Compound	Case	Functional	Remark	Cross section at the 1st of 2 maxima in the O K-edge NEXAFS spectrum [Mb]	Peak absorption cross section at the oxygen K edge (2nd peak out of 2) [Mb]
amorphous InGaZnO4 of low density (4.75 g/cm³)	mean spectrum of 8 random O atoms, defect-free, quenched sample 8, 1 eV broadening, energy scale calibrated to ZnO's measured peak	r²SCAN with a full core hole	not checked against measurements; a learned potential made the glass	0.81	0.87